Within PBEsol, Cu2AsTe (space group P-6m2) (remark: without LO-TO splitting) is found to have a highest-frequency Γ mode without LO–TO splitting of 223 cm-1.